Computed values

r²SCAN+rVV10 gives melt-quenched amorphous zirconium hafnium oxynitride (Hf/(Zr+Hf) = 0.36, N/(N+O) = 0.08) (remark: a learned potential made the glass) a gravimetric density of 7.053 g cm⁻³, a Young's modulus E of 147 GPa, a mean cationic coordination number ⟨CN⟩ of 6.51, an average nearest-neighbor bond length of 2.133 Å and a formation energy per atom of -3.50 eV per atom.
r²SCAN predicts that melt-quenched amorphous silicon scandium oxynitride (Sc/(Si+Sc) = 0.26, N/(N+O) = 0.09) (remark: a learned potential made the glass) has a formation energy per atom of -2.891 eV per atom.
r²SCAN+rVV10 predicts that melt-quenched amorphous Sn0.67In0.22Si0.11O1.89 (remark: a learned potential made the glass) has a gravimetric density of 6.235 g cm⁻³, a Young's modulus E of 116 GPa, a mean cationic coordination number ⟨CN⟩ of 5.64, an average nearest-neighbor bond length of 2.056 Å and a formation energy per atom of -1.88 eV per atom.
r²SCAN+rVV10 gives melt-quenched amorphous Pb0.48Hf0.2Ge0.17Te0.15O1.52 (remark: a learned potential made the glass) a gravimetric density of 7.427 g cm⁻³, a Young's modulus E of 42.9 GPa, a mean cationic coordination number ⟨CN⟩ of 4.82, an average nearest-neighbor bond length of 2.194 Å and a formation energy per atom of -1.94 eV per atom.
r²SCAN predicts that a-Nb0.48La0.45Si0.07O2.015 (remark: a learned potential made the glass) has a low-frequency dielectric constant of 19.3.
r²SCAN with HSE06's shift predicts that melt-quenched amorphous silicon-nitrogen-hydrogen (44 at.% Si, 17 at.% N and 39 at.% H, mass density 2.139 g cm⁻³) (remark: a learned potential made the glass; this method failed a lab check: refractive index) has an optical constant n at 633 nm of 2.637.
r²SCAN+rVV10 predicts that melt-quenched amorphous silicon boron oxynitride (B/(Si+B) = 0.09, N/(N+O) = 0.3) (remark: a learned potential made the glass) has a gravimetric density of 2.525 g cm⁻³, a Young's modulus E of 120 GPa, a mean cationic coordination number ⟨CN⟩ of 3.91, an average nearest-neighbor bond length of 1.649 Å and a formation energy per atom of -2.27 eV per atom.
r²SCAN gives melt-quenched amorphous As0.38Te0.38Ge0.24 (remark: a learned potential made the glass) a low-frequency dielectric constant of 21.4.
r²SCAN with HSE06's shift predicts that melt-quenched amorphous Te0.45Sb0.29Se0.2Ge0.06 (remark: a learned potential made the glass; this method failed a lab check: Tauc gap, between like materials) has a computed Tauc gap of 0.776 eV.
r²SCAN+rVV10 gives melt-quenched amorphous silicon aluminum oxynitride (Al/(Si+Al) = 0.33, N/(N+O) = 0.56) (remark: a learned potential made the glass) a gravimetric density of 2.939 g cm⁻³, a Young's modulus E of 186 GPa, a mean cationic coordination number ⟨CN⟩ of 4.08, an average nearest-neighbor bond length of 1.754 Å and a formation energy per atom of -1.91 eV per atom.
r²SCAN+rVV10 predicts that melt-quenched amorphous Si0.39Hf0.37Al0.24O1.88 (remark: a learned potential made the glass) has a gravimetric density of 5.011 g cm⁻³, a Young's modulus E of 95.8 GPa, a mean cationic coordination number ⟨CN⟩ of 4.77, an average nearest-neighbor bond length of 1.869 Å and a formation energy per atom of -3.27 eV per atom.
r²SCAN with HSE06's shift predicts that melt-quenched amorphous Se0.55Ge0.3S0.15 (remark: a learned potential made the glass) has an optical constant n at 1550 nm of 2.331.
r²SCAN gives amorphous Y36Al27La27Sr10 oxynitride with 20% N (remark: a learned potential made the glass) a low-frequency dielectric constant of 17.5.
r²SCAN with HSE06's shift predicts that melt-quenched amorphous ZnSnOx (Zn:Sn = 76:24) (remark: a learned potential made the glass) has an optical constant n at 633 nm of 2.093.
r²SCAN predicts that melt-quenched amorphous hafnium aluminum lanthanum silicon oxynitride (Al/(Hf+Al+La+Si) = 0.44, La/(Hf+Al+La+Si) = 0.05, Si/(Hf+Al+La+Si) = 0.05, N/(N+O) = 0.05) (remark: a learned potential made the glass) has a low-frequency dielectric constant of 14.9.
r²SCAN+rVV10 gives melt-quenched amorphous silicon aluminum boron oxynitride (Al/(Si+Al+B) = 0.26, B/(Si+Al+B) = 0.06, N/(N+O) = 0.45) (remark: a learned potential made the glass) a gravimetric density of 2.758 g cm⁻³, a Young's modulus E of 152 GPa, a mean cationic coordination number ⟨CN⟩ of 4.00, an average nearest-neighbor bond length of 1.720 Å and a formation energy per atom of -2.05 eV per atom.
r²SCAN+D3 gives melt-quenched amorphous Te0.47As0.45Si0.08 (remark: a learned potential made the glass) a computed E_g excluding tail states of 1.09 eV.
r²SCAN+rVV10 predicts that amorphous Al62Ge27Zr11 oxide (remark: a learned potential made the glass) has a gravimetric density of 3.928 g cm⁻³, a Young's modulus E of 137 GPa, a mean cationic coordination number ⟨CN⟩ of 4.85, an average nearest-neighbor bond length of 1.860 Å and a formation energy per atom of -2.82 eV per atom.
r²SCAN+rVV10 gives amorphous C29N25H23Si23 at 2.001 g/cm³ (remark: a learned potential made the glass) a Young's modulus E of 104 GPa, an average coordination number of 3.31, an average nearest-neighbor bond length of 1.705 Å, a formation energy per atom of -0.265 eV per atom and a P of -2.2 GPa.
r²SCAN with HSE06's shift predicts that melt-quenched amorphous Te0.71Sb0.29 (remark: a learned potential made the glass) has an optical constant n at 1550 nm of 5.004.
r²SCAN+rVV10 gives melt-quenched amorphous Ge0.4Te0.33Ga0.16Sb0.11 (remark: a learned potential made the glass) a gravimetric density of 5.482 g cm⁻³, a Young's modulus E of 43.2 GPa, an average coordination number of 3.39, an average nearest-neighbor bond length of 2.627 Å and a formation energy per atom of 0.00466 eV per atom.
r²SCAN+rVV10 gives melt-quenched amorphous Ge0.43Te0.39Se0.18 (remark: a learned potential made the glass) a gravimetric density of 5.230 g cm⁻³, a Young's modulus E of 27.1 GPa, an average coordination number of 2.83, an average nearest-neighbor bond length of 2.612 Å and a formation energy per atom of -0.0140 eV per atom.
r²SCAN with HSE06's shift gives melt-quenched amorphous S0.36Si0.34Ge0.3 (remark: a learned potential made the glass; this method failed a lab check: Tauc gap, between like materials) a computed Tauc gap of 1.25 eV.
r²SCAN+rVV10 predicts that amorphous Ta66Hf28Si6 oxide (remark: a learned potential made the glass) has a gravimetric density of 7.425 g cm⁻³, a Young's modulus E of 87.0 GPa, a mean cationic coordination number ⟨CN⟩ of 5.67, an average nearest-neighbor bond length of 1.988 Å and a formation energy per atom of -3.18 eV per atom.
r²SCAN with HSE06's shift gives melt-quenched amorphous Y0.59Hf0.25Zr0.16O1.7 (remark: a learned potential made the glass) a computed Tauc gap of 5.35 eV and an optical constant n at 633 nm of 2.041.
r²SCAN predicts that melt-quenched amorphous Ba0.37Ti0.31Hf0.19Si0.13O1.63 (remark: a learned potential made the glass) has a low-frequency dielectric constant of 13.9.
r²SCAN with HSE06's shift predicts that amorphous Si50Se50 (remark: a learned potential made the glass) has an optical constant n at 1550 nm of 2.543.
r²SCAN+rVV10 predicts that melt-quenched amorphous Hf0.58W0.23Al0.19O2.13 (remark: a learned potential made the glass) has a gravimetric density of 7.758 g cm⁻³, a mean cationic coordination number ⟨CN⟩ of 5.73, an average nearest-neighbor bond length of 2.004 Å and a formation energy per atom of -3.21 eV per atom.
r²SCAN with HSE06's shift gives melt-quenched amorphous Se0.53As0.47 (remark: a learned potential made the glass; this method failed a lab check: Tauc gap, between like materials) a computed Tauc gap of 1.51 eV.
r²SCAN gives amorphous Sn31Zn30Mg24Ga15 oxide (remark: a learned potential made the glass) a low-frequency dielectric constant of 14.1.
r²SCAN+rVV10 gives melt-quenched amorphous Ta0.66Ge0.17Ti0.17O2.33 (remark: a learned potential made the glass) a gravimetric density of 6.461 g cm⁻³, a Young's modulus E of 85.9 GPa, a mean cationic coordination number ⟨CN⟩ of 5.30, an average nearest-neighbor bond length of 1.919 Å and a formation energy per atom of -2.86 eV per atom.
r²SCAN gives melt-quenched amorphous Zn0.56Ga0.44O1.22 (remark: a learned potential made the glass) a low-frequency dielectric constant of 12.4.